{"compound": "glassy aluminum zirconium titanium oxide (Zr/(Al+Zr+Ti) = 0.19, Ti/(Al+Zr+Ti) = 0.05)", "method": "r2SCAN+rVV10", "remark": "a learned potential made the glass", "mass density (ρ) [g/cm^3]": 3.76}